Crystal; Case; Functional; S kinetic energy perpendicular to the surface at 9.6 fs [eV]; S kinetic energy perpendicular to the surface at 21.47 fs [eV]; S kinetic energy perpendicular to the surface at 37.21 fs [eV]; S kinetic energy perpendicular to the surface at 54.62 fs [eV]; S kinetic energy perpendicular to the surface at 84.21 fs [eV]; S kinetic energy perpendicular to the surface at 122.43 fs [eV]
S-modified Cu(111) (18.2 S nm⁻² added to the bare surface); recoil ejection of S from the surface, kick along the outward normal to the S atom, which has 3 S-Cu bonds to the surface and is outermost, 0.66 nm² cell at 0 K, one trajectory after a recoil of 5.235 eV; r²SCAN molecular dynamics; 4.22; 2.51; 1.38; 0.78; 0.37; 0.19